## monoclinic ordered PtAs0.5P1.5 [No. 4]
r2SCAN results
mean nearest-neighbor distance dNN(As): 2.278 Å

## monoclinic As3 B1 Ga2 In1 P1 [No. 8]
r2SCAN results
mean nearest-neighbor distance dNN(As): 2.252 Å
mean nearest-neighbor distance dNN(P): 2.023 Å